Ba2TiSnO6 (P4/mmm) by PBEsol -> lattice constant a 5.732 Å, lattice constant c 4.073 Å, density 6.667 g/cm³, mean distance to the nearest neighbour 2.169 Å
monoclinic InPtRuSb (Cm), biaxially strained by +2.4% in the (001) plane by PBEsol -> density of states within about 0.2 eV of the Fermi level 0.497 states/eV per atom
orthorhombic Mo$_{2}$TaTi (Imm2) by SevenNet-0 (machine-learned potential) -> energy of formation -0.30 eV/atom
rutile SnO$_{2}$ by PBEsol -> mean electron mass 0.18 m_e; vs observed: electron mass = 0.24 m_e (rutile)